Calculations on the (010) surface of V3Al (space group Cmmm) (8.5 Å film) with DFT (PBEsol) yield a density of states within about 0.2 eV of the Fermi level of 0.935 states/eV per atom.

Calculations on BaFe₂Si₂ (space group #139) with LDA (VWN) yield a density of states within about 0.2 eV of the Fermi level of 0.766 states/eV per atom.

Calculations on BaVNiAs₂ (100) (space group #119) (5.9 Å thick film) with DFT (r2SCAN) yield a density of states within about 0.2 eV of the Fermi level of 0.439 states/eV per atom, a spin polarisation near the Fermi level of 18.59 % and a largest spin moment on one atom of 2.038 μB.

Calculations on Ti₂Nb₃N₅ (010) (space group #12) (8.6 Å thick film) with r²SCAN+SOC yield a density of states within about 0.2 eV of the Fermi level of 0.385 states/eV per atom.

Calculations on the (100) surface of FeCo5Ni2 (space group I4/mmm) (6.9 Å film) with hybrid DFT (HSE06) (remark: doubtful: the cells may be in different spin or electronic states, so their differences needn't come from the stated change) yield a density of states within about 0.2 eV of the Fermi level of 0.263 states/eV per atom and a spin polarisation near the Fermi level of -13.44 %.

Calculations on Rh7Co2 (space group P-31m) with optB86b-vdW (remark: not the ground state) yield a density of states within about 0.2 eV of the Fermi level of 1.546 states/eV per atom, a spin polarisation near the Fermi level of 6.58 % and a largest spin moment on one atom of 1.623 μB.

With hybrid DFT (HSE06), we obtain for YbNi₂Ge₂ (100) (space group #139) (8.0 Å thick film) (remark: doubtful) a density of states within about 0.2 eV of the Fermi level of 0.416 states/eV per atom.

With WC, we obtain for SrCuGe (space group #187) a density of states within about 0.2 eV of the Fermi level of 0.597 states/eV per atom and a mean Fermi velocity of 4.905 10⁵ m/s.